Calculated properties

- In2AlAs3 (P63mc): HSE06 atomic volume 26.5 Å3/atom